DFT results

We ran r2SCAN on r2SCAN+rVV10 geometries on a surface Mo atom (bonded to H and 10 Mo, and to C and Pt of the adsorbate; 0.1 Å above the adsorbate-free surface's top heavy atom; one of 2 alike) beside intact adsorbed Pt(MeCp)Me3 on pristine Mo(110) (θ = 0.89 nm⁻²) (remark: partly dissociated, with a bond stretched by over 18%) and found that its Bader charge on Mo in the ground state is 0.21 e and its final-state Bader charge of Mo, including the core-hole charge is -0.23 e.